Computed values

KAgSb$_{2}$S$_{4}$ (100) surface in C2, 17.1 Å thin film
functional: PBE+D4
E$_{vac}$ − E$_{VBM}$: 5.0 eV

NaBiS$_{2}$ (11-20) surface in R-3m, 8.1 Å thin film
functional: r2SCAN
E$_{vac}$ − E$_{VBM}$: 4.9 eV